Calculated properties

Formula	Symmetry	System	Theory	Result
Rh₅Ni	P4/mmm	under uniaxial strain of +1% in the [001] direction	r2SCAN-L	density of states within about 0.2 eV of the Fermi level 1.525 states/eV per atom; energy relative to the unstrained cell 0.937 meV/atom; uniaxial stress, positive in tension 2.292 GPa
IrPt₂	P3̄m1	-	r²SCAN	density of states within about 0.2 eV of the Fermi level 1.468 states/eV per atom; mean Fermi velocity 4.108 10⁵ m/s; Drude plasma energy (mean over directions) 7.888 eV; Drude plasma energy (in the basal plane) 7.994 eV; Drude plasma energy (along c) 7.673 eV; resistivity times mean free path, ρλ (mean over directions) 4.466 10⁻¹⁶ Ω m²
BaMgPd₂	R3̄m	-	r²SCAN	density of states within about 0.2 eV of the Fermi level 0.406 states/eV per atom; mean Fermi velocity 5.506 10⁵ m/s
TiPtS2Se2	P3m1	-3% uniaxial strain along [1-100], other dimensions held	r²SCAN	density of states within about 0.2 eV of the Fermi level 0.115 states/eV per atom
TaRh2	Cmcm	on the lattice of TaPt2	PBEsol+SOC	density of states within about 0.2 eV of the Fermi level 1.000 states/eV per atom
MnNiCu₂	I4̄m2	-	HSE	density of states within about 0.2 eV of the Fermi level 0.257 states/eV per atom; spin polarisation near the Fermi level -8.02 %; largest spin moment on one atom 4.209 μB
Ti₂CSi	Pmn2₁	in the Zr₂CSi lattice	rev-vdW-DF2	density of states within about 0.2 eV of the Fermi level 0.632 states/eV per atom
TaNb3Mo4	Pmmm	-	SCAN+rVV10	density of states within about 0.2 eV of the Fermi level 0.579 states/eV per atom